Calculations on orthorhombic NaAlSi (space group Pnma) with LAK yield a magnetic moment of 0.00 μB/atom.